Calculated properties

Q: What does r2SCAN+SOC give for HfTiCo2B6 (space group C2/m)?
A: The N(E) within ~0.4 eV of EF is 0.231 states/eV per atom.